At the DFT-PBEsol level, the band of the O-C stretch of CH3 bonded to O (3 modes per cell) at the reacting site after the step O-H* + Si(nPr)(OMe)3 → O-Si(nPr)(OMe)2* + MeOH on a-SiO₂ (4.1 OH/nm²) (slab model with a cell area of 1.5 nm²) (remark: one small patch, and a learned potential made the glass; another conformer than in r2SCAN+rVV10; the product may have lower forms) shows a d_avg of the bonds involved in the stretching mode of 1.435 Å.